Simulation summary

## protactinium rhodium antimonide (Pa3Rh3Sb4) (R3m)
DFT-r2SCAN results
calculated energy band gap: 0.09 eV

## Be3GeS5 (C2221)
DFT-r2SCAN results
ε∞ (r2SCAN): 5.54